Calculated properties

LAK on r²SCAN geometries run on amorphous oxide of In and Zn in the atomic ratio 1:1, Zn atom (bonded to 4 O; 2.01 Å from the defect) at an O vacancy (charge +2; the missing O was bonded to 1 In and 3 Zn; nearest metals Zn at 2.0 Å, Zn at 2.2 Å, Zn at 2.5 Å, In at 2.6 Å and Zn at 3.4 Å) (remark: such values missed their lab check; a learned potential made the glass) finished: electric quadrupole interaction constant C_Q(⁶⁷Zn) = -21.2 MHz
RPBE//r²SCAN+rVV10 run on Ru(0001) with 1.0 Cl/nm² on the terrace, etch step *RuO3 + *Cl → RuO3Cl(g) (the Ru is an adatom, and takes Cl from the terrace), 1.01 nm^2 surface supercell (remark: not checked against measurements; a higher saddle may lie on the way; a lower path may exist; the open-shell product is less sure) finished: overall activation barrier including product desorption (maximum energy increase from any state to a subsequent one) = 4.31 eV
r2SCAN run on m-HfO2, C-N pair (C(O)–N(O)), O site (3 × Hf, 2.04–2.14 Å), q = +3 (remark: such values missed their lab check) finished: initial-state ΔBE(O 1s) vs. defect-free crystal (single atom at r = 3.5 Å from defect center) = 0.90 eV, initial-state ΔBE(O 1s) vs. defect-free crystal (single atom at r = 3.6 Å from defect center) = 0.68 eV, initial-state ΔBE(O 1s) vs. defect-free crystal (single atom at r = 3.7 Å from defect center) = 0.90 eV, initial-state ΔBE(O 1s) vs. defect-free crystal (single atom at r = 3.9 Å from defect center) = 1.06 eV
RPBE//rev-vdW-DF2 run on Al(C2H5)Br/Al3Ti(110) (Al-terminated) (remark: the same calculation in rev-vdW-DF2 missed its lab check) finished: ΔE_form (ref. Al(s), HBr(g), CH4(g), H2(g)) = -0.16 eV
PBEsol on r²SCAN+rVV10 geometries run on free-standing (112) slab of tetragonal (P42/nmc) ZrO2 with 8 cation layers, indexed with a = 3.6 Å, b = 3.6 Å, c = 5.2 Å, coverage of 3 NH3 per 37 Å² on each surface (remark: not checked against measurements; it may have no barrier to the lower form; some molecules are loosely bound and turn easily; sensitive to the arrangement of H; only metastable) finished: abs(E_vac(top face) − E_vac(bottom face)) = 0.00 eV
transition-state theory on r²SCAN+rVV10 run on amorphous Ta2O5, reaction Ta-O + H2O → Ta-OH + H-O of one molecule with one Ta-O bond, at one 1.92 Å bond picked for a low product, with the attacked Ta bonded to 6 O, and the leaving O to 2 Ta at an angle of 143° to the bond (remark: not checked against measurements; a learned potential made the glass; other bonds change too; the search is unsure in glasses with a metal; the attacked bond doesn't fully break; no tunnelling or back reaction) finished: log10 per-bond rate (s⁻¹, equilibrated with 1 bar of gas, 400 °C) = 2.4, log10 per-bond rate (s⁻¹, equilibrated with 1 bar of gas, 900 °C) = 3.4
ωB97M-V/C-PCM//B3LYP-D4 run on aqueous cleavage of the Si-O bond of Si(CH3)3-OSi(OH)3 (a cluster model of a silylated oxide or low-k film) by acetic acid, 3 additional explicit water molecules, 1 M etchant, associative mechanism (remark: this method missed its lab check) finished: ΔG(separated reactants → reactant complex) at 25 °C = 17.5 kJ/mol, relative Gibbs free energy of TS1 (Si-O bond forming and 2 H transfers, 25 °C, separated reactants set to zero) = 140.2 kJ/mol, Gibbs free energy change for forming the intermediate adduct from the separated reactants at 25 °C = 130.2 kJ/mol, free energy of the second transition state (Si–O bond breaking and hydrogen transfer) with respect to the isolated reactants at 25 °C = 126.8 kJ/mol, Gibbs free energy of the product complex relative to the separated reactants at 25 °C = 49.0 kJ/mol
CCSD(T)//ωB97X-D3(BJ) run on dissociative attachment process e + AsClBr → Cl + AsBr⁻ in the gas phase (remark: not checked against measurements) finished: thermodynamic energy threshold E_thr at 0 K = 1.65 eV
r²SCAN+rVV10//rev-vdW-DF2 run on reaction Ru(EtCp)* + H* → Ru* + EtCpH* on Ru/Si-terminated CsCl-type RuSi(110), EtCpH: 1-ethylcyclopentadiene (remark: this method puts whole depositions too far uphill) finished: reaction energy at infinite separation of the adsorbed species = 1.42 eV
rev-vdW-DF2 run on CCCC adsorbed on Si-terminated PtSi(011) (axes b < a < c) finished: shortest C–Si bond length between adsorbate and surface = 1.83 Å, maximum C–C bond distance in the adsorbate = 1.34 Å
ωB97X-D3(BJ) run on gaseous TaH2F3⁻, doublet, anion of: trifluorodihydridotantalum finished: Hirshfeld atomic charge of Ta = 0.35 e, Hirshfeld partial charge on each hydrogen atom = -0.21 e, minimum Hirshfeld charge on a single F atom = -0.35 e, maximum Hirshfeld partial charge among the F atoms = -0.29 e, integrated spin density on the Ta atom (Hirshfeld partitioning) = 0.87, Hirshfeld atomic spin population of each H = 0.05
r²SCAN+rVV10//rev-vdW-DF2 run on reaction Ir(EtCp)(cod)* → Ir(cyclo[C(CHCH3)CHCHCHCH])(cod)* + H* on Ir(111) precovered with 0.6 (EtCp) per nm², 1.61 nm² cell, cod: 1,5-cyclooctadiene (remark: the same calculation in rev-vdW-DF2 missed its lab check on clean surfaces' barriers) finished: Ea from the adsorbed reactant = 0.69 eV
non-spin-polarized r²SCAN+rVV10//rev-vdW-DF2 in VASP run on decomposition of adsorbed CHOH to adsorbed CH and adsorbed OH on the Rh(211) surface (remark: the same calculation in rev-vdW-DF2 missed its lab check; these minima needn't be the lowest) finished: forward reaction barrier relative to the local minimum directly before the TS = 0.270 eV, reverse reaction barrier, Eb,rev, from the minimum reached by downhill relaxation from the TS to the product side = 1.667 eV
harmonic transition-state theory on r²SCAN+rVV10//rev-vdW-DF2 run on SiHBr3* dissociation into SiHBr2* and Br* on the Si-terminated C49-TiSi2(021) surface (a < c < b) (remark: the same calculation in rev-vdW-DF2 missed its lab check on barriers; the saddle is mainly another motion than the bond's breaking; further bonds break past the saddle) finished: log₁₀ of the forward rate constant kf (s⁻¹) at 200 °C = 10.6, log₁₀ of the forward rate constant kf (s⁻¹) at 300 °C = 10.9, log₁₀ of the forward rate constant kf (s⁻¹) at 400 °C = 11.1, log10 of the reverse rate constant in s⁻¹ at 300 °C, per site at unit coverages = -2.4, reactive sticking coefficient at 300 °C (log10) = -2.6
one-shot HSE06 on r²SCAN+rVV10 orbitals and geometries run on a free-standing (101) film of 8 cation layers cut from polar orthorhombic (Pca21) Hf0.5Zr0.5O2, polar axis c, Hf and Zr in alternate planes, with 1 × (O replaced by N on the positive face and H⁺ added on the negative face) per 37 Å² cell (remark: not checked against measurements; sensitive to the arrangement of H) finished: Δ(E_vac − E_VBM) relative to the bare film (bulk VBM, mean of the two faces) = -0.41 eV
r²SCAN+rVV10 run on amorphous Si3N4 film surface with NH2 and NH site densities of 4.3 and 4.3 nm⁻², respectively, reaction N-H* + MoO2Br2 → N-MoOBr2(OH)*, simulation cell cross-section 1.16 nm² (remark: one patch of a glass that a learned potential made; the slab has a lower form) finished: qB(reacting H, TS) from Bader charge analysis = 0.49 e, qB(reacting Mo, TS) from Bader charge analysis = 2.43 e